Computed values

crystal  symmetry  case  theory  lower local-mode energy ħω_⊥ of carbon transverse to the path (frozen host) [meV]  higher vibrational energy ħω of C perpendicular to the migration path (host atoms fixed) [meV]
Re  #194  interstitial carbon diffusion, at the highest saddle for diffusion in three dimensions, C next to 4 Re  r2SCAN meta-GGA  67  108